Calculated properties

Task: estimate the DFT (LDA) result for WTa4C2N3 (#156).
Answer: DOS within ~0.2 eV of EF 0.275 states/eV per atom

Q: What does hybrid DFT (HSE06) give for CoCa3C4 (#12) ((100)-plane biaxial strain: +1%)?
A: The DOS within ~0.2 eV of EF is 0.205 states/eV per atom.

Task: estimate the PBEsol+SOC result for VMoSe4 (#187).
Answer: DOS within ~0.2 eV of EF 0.271 states/eV per atom, largest atomic spin magnetic moment 0.831 μ_B and largest orbital moment magnitude on any atom 0.002 μ_B

Task: estimate the r2SCAN+D3(BJ) result for Ca2YS3 (P-3m1) (+1.5% uniaxial strain along [0001]).
Answer: DOS within ~0.2 eV of EF 0.213 states/eV per atom, ΔE vs. the undeformed cell 1.539 meV atom⁻¹ and σ (uniaxial, tension positive) 1.523 GPa

Task: estimate the MS1 result for Y2SbO2 (#139).
Answer: DOS within ~0.2 eV of EF 0.127 states/eV per atom

Task: estimate the DFT-PBEsol result for Al5Cu (#2).
Answer: DOS within ~0.2 eV of EF 0.346 states/eV per atom, orientationally averaged unscreened plasma frequency 8.996 eV and orientation-averaged ρλ product 7.462 10⁻¹⁶ Ω m²

Q: What does hybrid DFT (HSE06) give for Pt3Ba2 (#166)?
A: The DOS within ~0.2 eV of EF is 0.193 states/eV per atom, the Hill shear modulus is 26.60 GPa, the Young's modulus (Voigt–Reuss–Hill average) is 69.80 GPa, the C11 is 122.2 GPa, the C12 is 65.63 GPa and the C13 is 32.00 GPa.

Q: What does DFT-PBEsol give for Rh4TiAg3 (#123)?
A: The DOS within ~0.2 eV of EF is 1.307 states/eV per atom, the Hill shear modulus is 66.90 GPa, the Young's modulus (Voigt–Reuss–Hill average) is 179.8 GPa, the C11 is 249.8 GPa, the C12 is 167.3 GPa and the C13 is 163.8 GPa.

Task: estimate the DFT (LDA) result for Hf2Se3Te (#156) (under uniaxial strain of -2.25% in the [1-100] direction, other dimensions fixed).
Answer: DOS within ~0.2 eV of EF 0.195 states/eV per atom

Task: estimate the DFT (r2SCAN) result for AlGa2As3 (#164) (at the lattice parameters of In2AlAs3).
Answer: DOS within ~0.2 eV of EF 0.558 states/eV per atom, orientationally averaged unscreened plasma frequency 6.324 eV, intraband plasma energy for polarisation parallel to the basal plane 6.352 eV, ωp ∥ c 6.267 eV, orientation-averaged ρλ product 10.18 10⁻¹⁶ Ω m² and resistivity–mean free path product in the basal plane 10.11 10⁻¹⁶ Ω m²

Q: What does DFT (LDA) give for Mg2Cd3Te5 (R-3m)?
A: The DOS within ~0.2 eV of EF is 0.340 states/eV per atom.

Task: estimate the optB86b-vdW result for GaIn2As2Sb (#156) (under uniaxial strain of -1.6% in the [0001] direction).
Answer: DOS within ~0.2 eV of EF 0.069 states/eV per atom

Q: What does r2SCAN+rVV10 give for GaAuNi2 (#123) ((001)-plane biaxial strain: -1.2%)?
A: The DOS within ~0.2 eV of EF is 0.467 states/eV per atom, the average vF is 2.071 10⁵ m/s, the ΔE vs. the undeformed cell is 2.360 meV atom⁻¹ and the avg. in-plane stress (+ = tension) is -2.411 GPa.

Q: What does HISS give for GaNi2La2 (#71) (at the lattice parameters of Y2Ni2Ga)?
A: The DOS within ~0.2 eV of EF is 0.465 states/eV per atom.

Q: What does DFT-PBEsol give for Al2AgTi (#225)?
A: The DOS within ~0.2 eV of EF is 0.858 states/eV per atom, the average vF is 2.785 10⁵ m/s, the Hill shear modulus is 31.17 GPa, the Young's modulus (Voigt–Reuss–Hill average) is 85.37 GPa, the C11 is 129.7 GPa and the C12 is 98.53 GPa.

Q: What does v2-sregTM give for LiAgRh4 (#47) ([010]–[001] shear strain: +2.4%)?
A: The DOS within ~0.2 eV of EF is 1.145 states/eV per atom.